Computed values

According to HSE06 on r²SCAN+rVV10 geometries, polar orthorhombic (Pca21) Hf0.5Zr0.5O2 with La on 3.12% of the cation sites, Y on 3.12% of the cation sites and compensating vacancies on 1.56% of the O sites (stress-free, one quasi-random Hf15Zr15LaYO63 cell, lowest unconstrained path found for polarization reversal in 32 formula units) has a theoretical energy gap (at the transition state) of 5.51 eV.
According to one-shot HSE06 on r²SCAN+rVV10 orbitals and geometries, a vacuum-separated Hf0.5Zr0.5O2 (111) slab containing 10 cation layers and constructed from the monoclinic structure (space group P21/c) (alternating Hf/Zr atomic layers, clean surfaces) (remark: this method missed its lab check; the k-mesh can miss a band edge) has a depth of the bulk valence band maximum below the higher of the two surface vacuum levels of 8.07 eV and a bulk-referenced ionization potential on the side with the lower vacuum level of 8.02 eV.
At the r²SCAN+rVV10 level, the reaction SiH2Cl* → SiH2* + Cl* (further dissociation; following SiH2Cl2 → SiH2Cl* + Cl*; the grafted Si is bonded to three Ru of the surface) on pristine Ru(0001) surface (1.01 nm² surface cell) (remark: a ligand had already left the adsorbed group, unlike in the equation; the starting fragment isn't quite the equation's) shows a R(Si-Cl) in the transition-state geometry, bond broken of 2.51 angstrom and a lower bound on the magnitude of the imaginary frequency at the transition state of 123 1/cm.
At the optB88-vdW//rev-vdW-DF2 level, Ti(CH3CH(CH3)OH)(CH3CH(CH3)O)3(NH) adsorbed on N/Ti-terminated TiN(100) (remark: the same calculation in rev-vdW-DF2 missed its lab check) shows a formation energy relative to Ti(s), CH4(g), H2O(g), NH3(g) and H2(g) of 0.00 eV.